{"compound": "(101) face of α-cristobalite (SiO2) bearing 4.9 single silanols (≡Si–OH) per square nanometre", "system": "reaction B-O-H* + TiCl4 → B-O-TiCl3* + HCl (next cycle's ligand exchange; following O-H* + BCl3 → O-BCl2* + HCl and then O-BCl2* + H2O → O-BCl(OH)* + HCl and then O-BCl(OH)* + H2O → O-B(OH)2* + HCl; the grafted B is bonded to one O of the surface), 1.63 nm² surface cell", "method": "RPBE//r2SCAN+rVV10", "remark": "r2SCAN+rVV10 missed its lab check on barriers", "activation barrier (from the adsorbed state) [eV]": 0.84, "transition-state energy (relative to the separated reactants) [eV]": 1.37, "reverse barrier (from the adsorbed products) [eV]": 0.39, "overall barrier (largest rise from any state to a later one, desorption included) [eV]": 1.37}